1. a free-standing (100) film of 8 cation layers cut from polar orthorhombic (Pca21) HfO2, polar axis c, in-plane lattice relaxed, with areas as cut, bare: r²SCAN+rVV10 (remark: not checked against measurements) mean cation–O bond length for 2-coordinate O at the surface 1.99 Å, average net atomic charge (Bader) of surface oxygen with 2 cation neighbors -1.25 e, mean cation–O bond length for 3-coordinate O at the surface 2.08 Å, average net atomic charge (Bader) of surface oxygen with 3 cation neighbors -1.32 e, mean cation–O bond length for 4-coordinate O at the surface 2.20 Å, average net atomic charge (Bader) of surface oxygen with 4 cation neighbors -1.35 e